At the r2SCAN level, Cr3Fe (P2/m) shows a 3d-projected local density of states at the Fermi level per eV per chromium atom of 0.047 and a 3d-projected local density of states at the Fermi level per eV per iron atom of 0.24.